formula	symmetry	theory	enthalpy of formation [eV atom⁻¹]
hexagonal MoMnGaC	P-6m2	r2SCAN meta-GGA	-0.13
tetragonal Pt3AgGa2	P4/mmm	r2SCAN meta-GGA	-0.45